Calculated properties

At the GGA-PBEsol level, potassium cerium iron oxide (KCe<sub>2</sub>FeO<sub>6</sub>) (space group R-3, No. 148) shows a mean distance between the cerium site and the 6 closest atoms of 2.267 Å.